Computed values

Task: estimate the GGA-PBEsol result for an orthorhombic Ir1 V5(0 1 0) slab (Cmmm) (18.7 Å film).
Answer: electron work function 4.77 eV

Task: estimate the r2SCAN meta-GGA result for an orthorhombic Ca1 Ga4 Ni1(0 0 1) slab (Pmma) (6.8 Å film) (remark: doubtful).
Answer: electron work function 3.50 eV

Task: estimate the HSE06 hybrid DFT result for a thin (10-10)-oriented layer of Ge1 Nb3 Si2 Ti3 (about 12 Å thick (on the ordered crystal's own axes)).
Answer: electron work function 4.17 eV

Q: What does GGA-PBEsol give for the (11-20) surface of Ru3RhPt2 (P3m1) (8.1 Å film)?
A: The electron work function is 4.91 eV.